DFT results

Q: What does DFT-PBEsol give for CaGa$_2$SiO$_6$ (space group C2)?
A: The temperature coefficient of the bandgap dE_g/dT around 300 K, excluding thermal expansion is -1.044 meV/K, the optical dielectric constant ε$_∞$ (PBEsol) is 3.6, the static dielectric constant (PBEsol) is 10.9 and the PBEsol mean polar optical phonon energy is 67 meV.

Task: estimate the DFT-PBEsol result for SrCa$_2$I$_6$ (space group P$\bar{3}$1m).
Answer: temperature coefficient of the bandgap dE_g/dT around 300 K, excluding thermal expansion -0.896 meV/K, optical dielectric constant ε$_∞$ (PBEsol) 3.8, static dielectric constant (PBEsol) 7.9 and PBEsol mean polar optical phonon energy 16 meV